Simulation summary

When CH2CHC(a) → CHCHC(a) + H(a) on the Al-terminated (001) face of θ-CuAl2 is calculated with rev-vdW-DF2 (remark: not checked against measurements), the reaction energy (each species adsorbed separately) is 0.57 eV.
We ran r2SCAN meta-GGA on cubic titanium nitride (space group Fm-3m) (pure shear stress on the (001) plane in the [110] direction) and found that its distance between the Ti-N neighbours that the load stretches most (at 17.5% shear strain) is 2.173 Å, its distance between the Ti-N neighbours that the load stretches most (at 21% shear strain) is 2.203 Å, its distance between the Ti-N neighbours that the load stretches most (at 24.5% shear strain) is 2.242 Å, its distance between the Ti-N neighbours that the load stretches most (at 28% shear strain) is 2.291 Å and its distance between the Ti-N neighbours that the load stretches most (at 31.5% shear strain) is 2.350 Å.
We ran r2SCAN+rVV10 with HSE06 band edges + a hydrogenic model with r2SCAN's band mass on substitutional S on the P site in indium phosphide (remark: this method missed its lab check) and found that its transition level above valence band (+1/0) is 1.41 eV and its transition level below conduction band (+1/0) is 0.01 eV. Experiment gives InP (F-43m) a defect level below the conduction band of 7 meV (for S, donor).
When the gas-phase reaction GeCl3(OEt) → GeHCl3 + MeCHO is calculated with transition-state theory on r2SCAN-D4//PBE0-D3(BJ) (remark: not checked against measurements), the log10 of the high-pressure rate constant in s⁻¹ (200 °C) is -14.8, the log10 of the high-pressure rate constant in s⁻¹ (300 °C) is -9.7 and the log10 of the high-pressure rate constant in s⁻¹ (400 °C) is -6.2.
We ran HISS on a complex of a H interstitial and a H interstitial in monoclinic hafnium oxide (space group P21/c) (spin magnetic moments of 0 and 1 μB in charge states 0 and -1, respectively) (remark: one charge is never the lowest (negative U); one vibration describes it poorly; the host also self-traps holes; such values missed their lab check) and found that its emission width at 0 K (hole capture at charge -1) is 0.73 eV.
When Ni(CH2CHCH2)(ads) → Ni(CH2CHCH)(ads) + H(ads) on NiSi(111) with mixed Ni/Si termination is calculated with harmonic transition-state theory on RPBE//rev-vdW-DF2 (remark: the barrier may be too low, as DFT didn't follow the whole path), the log10 of the forward rate constant in s⁻¹ (200 °C) is -0.3, the log10 of the forward rate constant in s⁻¹ (300 °C) is 2.1, the log10 of the forward rate constant in s⁻¹ (400 °C) is 3.7 and the log10 of the backward rate constant in s⁻¹ (300 °C, per site at unit coverages) is 1.5.
We ran HSE06 hybrid DFT on a substitutional Cr impurity in silicon (charge -1, spin 3/2, about C3v symmetry, nucleus: Si with 3 Si at 2.32 Å and 1 Cr at 2.43 Å, 2.43 Å from the atom with the most spin) (remark: the isotropic part lacks core polarization) and found that its principal ²⁹Si hyperfine value (smallest in size) is 34.7 MHz, its principal ²⁹Si hyperfine value (middle in size) is 34.7 MHz and its principal ²⁹Si hyperfine value (largest in size) is 35.3 MHz.
When Be-Sn co-doped wurtzite GaN with 25% Be and 25% Sn on the cation sites (fully relaxed, single Ga24Be12Sn12N48 SQS, single domain) is calculated with DFT (PBEsol) (remark: the same calculation in r2SCAN+rVV10 missed its lab check), the piezoelectric constant d33 is 4.7 pm/V, the piezoelectric constant d31 is -2.3 pm/V, the piezoelectric constant d15 is -2.9 pm/V and the piezoelectric constant d33,f of a clamped film (along c) is 3.30 pm/V.
When a near-interface Ga dangling bond backed by three N, SiO2 on the polar faces of GaN (0.7 Å into the GaN from interface 1, the Ga face, (0001), of GaN against SiO2, total charge 0, reaction: Ga• + H2O → Ga-OH + H) is calculated with r2SCAN meta-GGA (remark: one path at one site in one model; the released atom ends up bonded, not free; the end is hardly a minimum; more than one step, with one saddle converged; the end differs between HSE06 and r2SCAN; only H's modes are counted, with one too many at the saddle; not checked against measurements), the zero-point correction to the forward barrier (with hydrogen) is -0.177 eV, the zero-point correction to the forward barrier (with deuterium) is -0.125 eV, the zero-point correction to the reverse barrier (with hydrogen) is -0.004 eV, the zero-point correction to the reverse barrier (with deuterium) is -0.003 eV, the zero-point correction to the reaction energy (with hydrogen) is -0.173 eV and the zero-point correction to the reaction energy (with deuterium) is -0.122 eV.
When Na on Zn's site next to a vacancy of O in wurtzite ZnO (space group P63mc) (in its lowest form at each charge) is calculated with DD-r2SCAN (remark: not checked against measurements), the relaxation volume (charge -1, Fermi level at the valence band top) is -3.6 Å³, the relaxation volume (charge -1, Fermi level at the conduction band bottom) is -6.1 Å³, the slope of the formation energy with tensile biaxial strain in the (001) plane (charge -1, Fermi level at the valence band top) is 24 meV/%, the slope of the formation energy with tensile strain under uniaxial stress along [100] (charge -1, Fermi level at the valence band top, minimum over orientations) is -4 meV/% and the slope of the formation energy with tensile strain under uniaxial stress along [100] (charge -1, Fermi level at the valence band top, maximum over orientations) is 28 meV/%.
When Be on C's site in C (space group Fd-3m) is calculated with DD-RSH-CAM, the zero phonon line (electron capture at charge -1) is 3.23 eV, the relaxation energy (electron capture at charge -1) is 0.30 eV, the mean phonon energy (electron capture at charge -1) is 138 meV, the lower bound on the Huang Rhys factor (electron capture at charge -1) is 2.2, the classical barrier to nonradiative capture (electron capture at charge -1) is 7.06 eV and the emission peak if radiative (electron capture at charge -1) is 2.93 eV.
When the etch step (*N)2(*NH)SiF + HCl(g) + NH3(g) → (*N)2SiClF···*NH2 + NH3(g) (HCl adding across the Si-N back bond (to *NH), with NH3 as the proton's relay) on β-Si3N4(0001) with surface group densities of 6.0 nm⁻² for NH2 and 6.0 nm⁻² for NH (cell area 1.50 nm²) is calculated with transition-state theory on r2SCAN+rVV10 (remark: this method missed its lab check on barriers; a higher saddle may lie on the way; the saddle covers only a later part of the step), the log10 of the rate constant of crossing the barrier in s⁻¹ (from the start of the path, 25 °C) is -29.0, the log10 of the rate constant of crossing the barrier in s⁻¹ (from the start of the path, 250 °C) is -11.2 and the log10 of the rate constant of crossing the barrier in s⁻¹ (from the start of the path, 600 °C) is -1.7.
When aqueous [NbO(C2H4NO2)(OH)2(H2O)] (distorted octahedral, singlet, ligand bound by 1 amine N and 1 carboxyl O; ligand, in any protonation state: glycinate) is calculated with ωB97M-V/SMD//B3LYP-D4 with no outer waters, the HOMO energy is -10.399 eV, the LUMO energy (may be a diffuse state) is 0.698 eV, the continuum solvation energy is -145.6 kJ/mol and the dipole moment is 9.71 D.
We ran r2SCAN + T-matrix and Boltzmann transport on substitutional B on the Sn site in rutile tin dioxide (orientationally averaged, -1 charge state, B displaced on relaxation into an interstitial–vacancy-like pair, without phonon–carrier scattering) (remark: this method missed its lab check on dopants that give free carriers; the defect's scattering is probably a little low) and found that its threshold defect concentration (lowering the lattice thermal conductivity at 300 K by 10%) is 1.1e+19 cm⁻³ and its threshold defect concentration (lowering the lattice thermal conductivity at 300 K by 50%) is 1.6e+20 cm⁻³.
When gaseous C5Me5H (name: pentamethylcyclopentadiene) is calculated with PBE0-D3(BJ)//ωB97X-D3(BJ), the vertical ionization energy is 7.12 eV and the adiabatic ionization energy is 6.87 eV.
We ran r2SCAN meta-GGA on a Zn atom (bonded to 4 O; 4.00 Å from the defect) at interstitial H (charge +1; as a hydroxyl; nearest metals Zn at 2.5 Å, Zn at 2.7 Å, In at 2.7 Å, Zn at 2.7 Å and Ga at 2.8 Å) in amorphous In-Ga-Zn oxide (In:Ga:Zn = 1:3:6) (remark: such values missed their lab check; a learned potential made the glass; includes a lasting rearrangement of the glass) and found that its quadrupole coupling C_Q of ⁶⁷Zn is -17.6 MHz and its field-gradient asymmetry η is 0.86.